DFT results

| Compound | Symmetry | Method | Lowest optical phonon frequency at Γ (imaginary shown as negative) [cm⁻¹] |
|---|---|---|---|
| As1 B4 P2 Sb1 | P3m1 | GFN1-xTB (tight binding) | 83.68 |